the aqueous cleavage of the Si-O bond of Si(CH3)2-O in the ring Si(CH3)2O(SiH2O)2 (a cluster model of a low-k organosilicate) by HF, 3 further explicit waters, etchant at 1 mol/L, associative path | LC-ωPBE-D3(BJ)/SMD//B3LYP-D4 (remark: this method missed its lab check; in ωB97M-V/SMD it lies below a neighboring minimum, so is no barrier from that side) | free energy of activation from the separated reactants to the first transition state at 25 °C (Si–F bond formation with 2 hydrogen transfers): 84.3 kJ/mol | relative Gibbs energy of TS2 at 25 °C (Si-O cleavage and 2 H transfers, separated reactants set to zero): 87.0 kJ/mol
dissociation of adsorbed C₂H₂ into adsorbed CHC and adsorbed H on the Ru/Si-terminated (110) surface of CsCl-type RuSi | harmonic transition-state theory on optB88-vdW//rev-vdW-DF2 (remark: the same calculation in rev-vdW-DF2 missed its lab check on barriers) | log10 of the rate constant of the forward reaction in s⁻¹ at 200 °C: 1.6 | log10 of the rate constant of the forward reaction in s⁻¹ at 300 °C: 3.8 | log10 of the rate constant of the forward reaction in s⁻¹ at 400 °C: 5.3 | log10 of the reverse rate constant in s⁻¹ at 300 °C, per site at unit coverages: 5.6 | log10 of the reactive uptake coefficient per gas-surface collision at T = 300 °C: 0.0
first transition state in the aqueous cleavage of the Al-O bond of Al(OH)2(H2O)-OSi(OH)3 (a cluster model of a silicate of Al) by two HF, 3 further explicit waters, etchant at 1 mol/L, its parts already together, a path on which the metal first binds the new group; at this point: Al-F forms and H transfer | ωB97M-V/SMD//B3LYP-D4 | Wiberg bond index of the Al–O bond to the leaving group: 0.59 | IAO atomic charge at the Al centre: 1.55 e | intrinsic atomic orbital (IAO) charge of the departing oxygen: -1.07 e | WBI of the forming Al–F bond: 0.12
α-cristobalite SiO₂(101) with 4.9 Q3 silanols (single Si-OH) per nm², reaction OH* + MeSO3H → O3SMe* + H2O (surface group's replacement), surface cell area 1.63 nm² | rev-vdW-DF2//r²SCAN+rVV10 (remark: not checked against measurements) | activation barrier from the adsorbed state: 0.97 eV | E_TS − E(separated reactants): 0.04 eV | reverse barrier from the adsorbed products: 0.77 eV
alpha-alumina, Coᵢ, N↑ − N↓ equivalent to 1 μB at q = 0 and 0 μB at q = -1 | HSE06 (remark: one charge is never the lowest (negative U); a lower electronic state was found; one vibration describes it poorly; such values missed their lab check) | Huang–Rhys factor in charge state 0, starting from the geometry of charge state -1: 52 | effective harmonic phonon energy of the q = 0 potential energy curve in the 0/-1 configuration coordinate diagram: 30 meV | Huang–Rhys factor in charge state -1, starting from the geometry of charge state 0: 56 | effective harmonic phonon energy of the q = -1 potential energy curve in the 0/-1 configuration coordinate diagram: 34 meV | emission FWHM at 0 K for hole capture in charge state -1: 0.56 eV
solid Zn(C8H14NO2)2 (C8H14NO2 has SMILES CCCN=C(C)C=C([O-])OC), molecular solid, space group: P1̄, formula units per primitive cell: 2 | r²SCAN-D4//rev-vdW-DF2 (remark: the same calculation in rev-vdW-DF2 missed its lab check on differences between like compounds; melting and decomposition are ignored; this method overstates metal-organics' vapor pressures, on average over tenfold) | log10 of the vapor pressure in Pa at 25 °C: -3.8 | log10 of the vapor pressure in Pa at 125 °C: 2.0 | log10 of the vapor pressure in Pa at 175 °C: 3.9 | log10 of the vapor pressure in Pa at 225 °C: 5.4 | T_sub at a vapor pressure of 1 Torr: 402 K
amorphous-phase InGaZnO₄, O atom (bonded to 1 In and 3 Zn; 2.70 Å from the defect) at an O vacancy holding two H (charge +2; as one H on metal and a hydroxyl; the missing O was bonded to 2 In, 1 Ga and 1 Zn; nearest metals Ga at 2.0 Å, In at 2.2 Å, Zn at 2.5 Å, In at 2.5 Å and Zn at 3.2 Å) | r²SCAN (remark: not checked against measurements; a learned potential made the glass; without the cell's charged background, about 0.2 eV higher per unit of positive charge; with the core hole its sign may differ) | O 1s binding energy shift in the initial-state approximation, relative to the O mean in the pristine film: 0.26 eV | defect-induced initial-state shift in the O 1s binding energy of the same atom: 0.31 eV
intermediate species in Al–N bond rupture via H₃PO₄ attack on Al(OH)₂(H₂O)-NHAl(OH)₂(H₂O) (a molecular model of AlN) in aqueous medium, 3 further explicit waters, etchant at 1 mol/L, a path on which the metal first binds the new group; at this point: with the bond whole and a new group other than water on the metal | B3LYP-D4/C-PCM | Al–N(leaving group) distance: 1.931 Å
reaction Ti(cyclo[CCHCHCHCHCH])(C6H6)* → Ti(C6H6)* + cyclo[CCHCHCHCHCH]* on Si-terminated C54-TiSi2(111) | harmonic transition-state theory on rev-vdW-DF2 (remark: this method missed its lab check on barriers; the saddle has no imaginary mode on a rigid slab) | log10 of the rate constant of the forward reaction in s⁻¹ at 200 °C: 8.7 | log10 of the rate constant of the forward reaction in s⁻¹ at 300 °C: 9.4 | log10 of the rate constant of the forward reaction in s⁻¹ at 400 °C: 9.9 | log10 of the reverse rate constant in s⁻¹ at 300 °C, per site at unit coverages: 0.5
pristine tungsten (110) substrate, C atom (in C8H10O2Ru; bonded to O and Ru, and to 2 W of the surface) of the adsorbed product of the step Ru(dmbd)(CO)3 → Ru(dmbd)(CO)2* + CO* (dmbd = 2,3-dimethylbutadiene), coverage = 0.88/nm2 | r²SCAN on r²SCAN+rVV10 geometries (remark: the product may have lower forms) | Bader atomic charge q(C) in the electronic ground state: 0.21 e | final-state Bader charge of C, including the core-hole charge: -0.42 e | Bader electrons gained by the adsorbate upon core-hole creation (overestimates the charge transfer): 1.01
amorphous Si3N4 with 4.3 NH2 and 4.3 NH per nm², HfI4 adsorbed on a full inhibitor layer of acetic acid (bound by AcOH + NH2* → C2H3O2* + NH3; 4.3 per nm²), less one molecule per cell,, 1.16 nm² cell, gas at 10 Pa | transition-state theory on optB88-vdW//r²SCAN+rVV10 (remark: not checked against measurements; one patch of a glass that a learned potential made; the slab has a lower form; with estimated vibrations) | log10(equilibrium coverage) of the molecularly adsorbed species at 250 °C, as a fraction of sites and with reactions neglected: 0.0
rutile TiO₂ with 1 Ti replaced by Al and 1 by Ta in a supercell of 8 formula units, (101) film with in-plane lattice fixed to SnO₂, most favorable arrangement found, P1 symmetry, in the ideal rutile frame, one domain, fixed-cell response at 0 K | PBEsol (remark: the same calculation in r2SCAN+rVV10 missed its lab check; for one orientation of the dopants; the cell is polar, so this may be a frozen ferroelectric's response; undoped rutile TiO2 comes out much too soft) | isotropic average of the static dielectric tensor: 93.7 | out-of-plane ε(0): 84.8 | ε_s along a: 89.1 | static dielectric constant along b: 108 | static dielectric constant along c: 84.0